Computed values

formula	case	functional	Hf Bader charge (ground state) [e]	Bader charge on Hf in the core-hole state, including the charge of the hole [e]
HfO2(-111) (monoclinic, hydroxylated, 2.3 terminal OH nm⁻² + 2.3 bridging OH nm⁻²)	surface Hf atom (bonded to 6 O, and to O of the adsorbate; 1.8 Å below the adsorbate-free surface's top heavy atom) beside intact adsorbed tBuOH, θ = 0.76 nm⁻²	r²SCAN on r²SCAN+rVV10 geometries	2.68	2.81